Calculated properties

compound & space group & system & method & remark & result \\
\hline
rutile TiO$_{2}$ & - & substitutional Li on the Ti site (LiTi), chemical potentials referenced to the elemental phases & r²SCAN with HSE06 band edges & not checked against measurements & energy of defect formation with the Fermi level at the gap centre 5.91 eV; energetically most favorable charge state, Fermi level halfway between VBM and CBM -3 e \\
wurtzite BeO & P6$_{3}$mc & substitutional Sb on the Be site (SbBe), chemical potentials referenced to the elemental phases & rev-vdW-DF2 with HSE06 band edges & not converged with the cell's size; not checked against measurements & energy of defect formation with the Fermi level at the gap centre 10.85 eV; energetically most favorable charge state, Fermi level halfway between VBM and CBM 1 e \\
CuAu-ordered GaAlAs$_{2}$ & P$\bar{4}$m2 & substitutional C on the Ga site (CGa), ordered alloy, elemental reference states for all atomic chemical potentials & rev-vdW-DF2 with HSE06 band edges & not checked against measurements & energy of defect formation with the Fermi level at the gap centre 4.32 eV; energetically most favorable charge state, Fermi level halfway between VBM and CBM 1 e \\
h-BN & P63/mmc & interstitial Au, with the pure elements as reservoirs & r²SCAN+rVV10 with HSE06 band edges & a lower state may be missing; not checked against measurements & energy of defect formation with the Fermi level at the gap centre 4.70 eV; energetically most favorable charge state, Fermi level halfway between VBM and CBM 1 e \\
diamond cubic Si & Fd$\bar{3}$m & substitutional Ge (GeSi), chemical potentials referenced to the elemental phases & HSE06 & not checked against measurements & energy of defect formation with the Fermi level at the gap centre 0.04 eV; energetically most favorable charge state, Fermi level halfway between VBM and CBM 0.00 e; defect formation energy at the valence band maximum (q = 0) 0.04 eV \\
tungstenite (WS$_{2}$) & P6$_{3}$/mmc & substitutional Zr on the W site (ZrW), chemical potentials referenced to the elemental phases & r²SCAN+rVV10 with HSE06 band edges & not checked against measurements & energy of defect formation with the Fermi level at the gap centre -1.49 eV; energetically most favorable charge state, Fermi level halfway between VBM and CBM -1 e \\
hexagonal La2O3 & P-3m1 & interstitial Mo, with the pure elements as reservoirs & HSE06 & a lower state may be missing; a hybrid suits this metal reservoir poorly; not checked against measurements & energy of defect formation with the Fermi level at the gap centre 2.85 eV; energetically most favorable charge state, Fermi level halfway between VBM and CBM 3 e; defect formation energy at the valence band maximum (q = +4) -7.26 eV; defect formation energy at the valence band maximum (q = +3) -5.06 eV; defect formation energy at the valence band maximum (q = +2) -2.07 eV; defect formation energy at the valence band maximum (q = +1) 1.02 eV \\
beta-Ga$_{2}$O$_{3}$ & C2/m & substitutional Pt on the Ga site (PtGa), 4i lattice site bonded to 6 O, mean bond length 2.00 Å, formation energies referenced to the elements in their standard phases & HSE06 & a lower state may be missing; a hybrid suits this metal reservoir poorly; not checked against measurements & energy of defect formation with the Fermi level at the gap centre 3.54 eV; energetically most favorable charge state, Fermi level halfway between VBM and CBM 1 e; defect formation energy at the valence band maximum (q = +2) 1.32 eV; defect formation energy at the valence band maximum (q = +1) 1.43 eV; defect formation energy at the valence band maximum (q = 0) 4.96 eV; defect formation energy at the valence band maximum (q = -1) 9.01 eV \\
tetragonal PbTiO$_{3}$ & P4mm & substitutional Sn on the Ti site (SnTi), chemical potentials referenced to the elemental phases & r²SCAN with HSE06 band edges & not checked against measurements & energy of defect formation with the Fermi level at the gap centre 5.05 eV; energetically most favorable charge state, Fermi level halfway between VBM and CBM 0.00 e \\
Si2ON2 & Cmc21 & interstitial Zn, with the pure elements as reservoirs & HSE06 & a lower state may be missing; not checked against measurements & energy of defect formation with the Fermi level at the gap centre 3.52 eV; energetically most favorable charge state, Fermi level halfway between VBM and CBM 1 e; defect formation energy at the valence band maximum (q = +2) -2.78 eV; defect formation energy at the valence band maximum (q = +1) 0.22 eV; defect formation energy at the valence band maximum (q = 0) 3.67 eV; defect formation energy at the valence band maximum (q = -2) 15.21 eV \\
2H-MoS2 & P63/mmc & Mn on Mo's site, with the pure elements as reservoirs & r²SCAN+rVV10 with HSE06 band edges & not checked against measurements & energy of defect formation with the Fermi level at the gap centre 2.12 eV; energetically most favorable charge state, Fermi level halfway between VBM and CBM 0.00 e \\
4H-SiC & P6$_{3}$mc & W interstitial (W$_{\mathrm{i}}$), chemical potentials referenced to the elemental phases & rev-vdW-DF2 with HSE06 band edges & a lower state may be missing; not checked against measurements & energy of defect formation with the Fermi level at the gap centre 9.70 eV; energetically most favorable charge state, Fermi level halfway between VBM and CBM 1 e \\
HfZrO4 & Cmmm & Mg on Hf's site, with the pure elements as reservoirs & rev-vdW-DF2 with HSE06 band edges & not checked against measurements & energy of defect formation with the Fermi level at the gap centre 3.65 eV; energetically most favorable charge state, Fermi level halfway between VBM and CBM -2 e \\
B3 AlAs & - & substitutional Te on the As site (TeAs), chemical potentials referenced to the elemental phases & HSE06 & not checked against measurements & energy of defect formation with the Fermi level at the gap centre 0.38 eV; energetically most favorable charge state, Fermi level halfway between VBM and CBM 1 e; defect formation energy at the valence band maximum (q = +1) -0.67 eV \\
GaAl$_{7}$N$_{8}$ & Cm & Ti interstitial (Ti$_{\mathrm{i}}$), ordered alloy, elemental reference states for all atomic chemical potentials & HSE06 & a lower state may be missing; a hybrid suits this metal reservoir poorly; not checked against measurements & energy of defect formation with the Fermi level at the gap centre 4.96 eV; energetically most favorable charge state, Fermi level halfway between VBM and CBM 2 e; defect formation energy at the valence band maximum (q = +4) -3.19 eV; defect formation energy at the valence band maximum (q = +3) -2.32 eV; defect formation energy at the valence band maximum (q = +2) -0.27 eV; defect formation energy at the valence band maximum (q = +1) 3.49 eV \\
α-Al2O3 & R-3c & Cr on Al's site, with the pure elements as reservoirs & rev-vdW-DF2 with HSE06 band edges & not checked against measurements & energy of defect formation with the Fermi level at the gap centre 3.00 eV; energetically most favorable charge state, Fermi level halfway between VBM and CBM 0.00 e \\
tausonite (SrTiO$_{3}$) & - & substitutional Ta on the Ti site (TaTi), chemical potentials referenced to the elemental phases & HSE06 & a hybrid suits this metal reservoir poorly; not checked against measurements & energy of defect formation with the Fermi level at the gap centre -0.81 eV; energetically most favorable charge state, Fermi level halfway between VBM and CBM 1 e; defect formation energy at the valence band maximum (q = +1) -2.47 eV \\
2H-WSe2 & P63/mmc & Pt on W's site, with the pure elements as reservoirs & r²SCAN+rVV10 with HSE06 band edges & not checked against measurements & energy of defect formation with the Fermi level at the gap centre 3.60 eV; energetically most favorable charge state, Fermi level halfway between VBM and CBM 0.00 e \\
β-Si$_{3}$N$_{4}$ & - & Al interstitial (Al$_{\mathrm{i}}$), chemical potentials referenced to the elemental phases & HSE06 & a lower state may be missing; not checked against measurements & energy of defect formation with the Fermi level at the gap centre 4.28 eV; energetically most favorable charge state, Fermi level halfway between VBM and CBM 1 e; defect formation energy at the valence band maximum (q = +3) -1.72 eV; defect formation energy at the valence band maximum (q = +2) -0.21 eV; defect formation energy at the valence band maximum (q = +1) 1.39 eV; defect formation energy at the valence band maximum (q = -3) 18.55 eV \\
zinc-blende InP & F$\bar{4}$3m & substitutional B on the In site (BIn), chemical potentials referenced to the elemental phases & r²SCAN+rVV10 with HSE06 band edges & not checked against measurements & energy of defect formation with the Fermi level at the gap centre 1.76 eV; energetically most favorable charge state, Fermi level halfway between VBM and CBM 0.00 e \\
zinc-blende ZnSe & - & B interstitial (B$_{\mathrm{i}}$), chemical potentials referenced to the elemental phases & r²SCAN with HSE06 band edges & a lower state may be missing; not checked against measurements & energy of defect formation with the Fermi level at the gap centre 4.06 eV; energetically most favorable charge state, Fermi level halfway between VBM and CBM 1 e \\
zinc-blende GeSi & - & P interstitial (P$_{\mathrm{i}}$), chemical potentials referenced to the elemental phases & rev-vdW-DF2 with HSE06 band edges & a lower state may be missing; not checked against measurements & energy of defect formation with the Fermi level at the gap centre 3.25 eV; energetically most favorable charge state, Fermi level halfway between VBM and CBM -1 e \\
1T-HfS$_{2}$ & - & substitutional F on the S site (FS), chemical potentials referenced to the elemental phases & r²SCAN+rVV10 with HSE06 band edges & not checked against measurements & energy of defect formation with the Fermi level at the gap centre -2.58 eV; energetically most favorable charge state, Fermi level halfway between VBM and CBM 1 e \\
rock-salt MgO & - & substitutional Ge on the Mg site (GeMg), chemical potentials referenced to the elemental phases & r²SCAN with HSE06 band edges & not checked against measurements & energy of defect formation with the Fermi level at the gap centre 4.43 eV; energetically most favorable charge state, Fermi level halfway between VBM and CBM 2 e \\